Calculated properties

formula; system; theory; remark; Bader atomic charge on the reacting Hf centre at the saddle point [e]; Bader atomic charge on the reacting H centre at the saddle point [e]; Bader atomic charge on the reacting Si centre at the saddle point [e]; Bader atomic charge on the reacting N centre at the saddle point [e]
hydroxylated monoclinic HfO2(-111), with 2.3 terminal OH and 2.3 bridging OH per nm²; "reaction O-H* + O-SiH(NMe2)2* → (O)2SiH(NMe2)* + HNMe2 (later ligand exchange; following O-H* + SiH(NMe2)3 → O-SiH(NMe2)2* + HNMe2; the grafted Si is bonded to one O of the surface), 1.31 nm² cell"; r2SCAN+rVV10; "other bonds change too; charges from the smooth valence density"; 2.62; 0.57; 3.06; -1.45